{"formula": "C", "sg": "Fd-3m", "case": "Be_C–Be_C pair, charge -2, atom: Be with 3 C at 1.60 Å and 1 Be at 2.00 Å, part of the defect", "xc": "r2SCAN ΔSCF", "remark": "such values missed their lab check, which had only other elements; one k-point can split like atoms by about 0.3 eV", "Be 1s core-level binding energy shift relative to substitutional Be on the C site in charge state -2 [eV]": 2.14}
{"formula": "wurtzite GaN", "sg": "P63mc", "case": "Be on Ga's site next to In on Ga's site, charge -1, atom: Be with 4 N at 1.78 to 1.85 Å, part of the defect", "xc": "PBEsol ΔSCF on r2SCAN geometries", "remark": "such values missed their lab check, which had only other elements", "Be 1s core-level binding energy shift relative to substitutional Be on the Ga site in charge state -1 [eV]": -0.08}
{"formula": "AlN", "case": "Be_Al–Zr_Al pair, charge 0, atom: Be with 4 N at 1.78 to 1.92 Å, part of the defect", "xc": "r2SCAN ΔSCF", "remark": "such values missed their lab check, which had only other elements", "Be 1s core-level binding energy shift relative to substitutional Be on the Al site in charge state -1 [eV]": 0.63}
{"formula": "m-HfO₂", "case": "Be_Hf center, charge 0, atom: Be with 3 O at 1.54 to 1.62 Å and 1 Hf at 2.78 Å, part of the defect", "xc": "PBEsol ΔSCF on r2SCAN geometries", "remark": "such values missed their lab check, which had only other elements; metastable, as the same atoms form a lower defect", "Be 1s core-level binding energy shift relative to substitutional Be on the Hf site in charge state -2 [eV]": 0.84}